[r2SCAN+rVV10] C15H18BrNO4S (space group P21): electron mass parallel to the b-axis = 2.4 m_e, electron effective mass along c = 4.6 m_e
[r2SCAN+rVV10] Np2AuSb4 (space group P-4m2): ω_p = 3.13 eV, r.m.s. Fermi speed = 4.08 ×10⁵ m/s, ρλ = 22.8 ×10⁻¹⁶ Ω m², minimum plasma frequency = 1.84 eV, largest principal plasma frequency = 3.60 eV, resistivity–mean free path product along the best axis = 17.6 ×10⁻¹⁶ Ω m²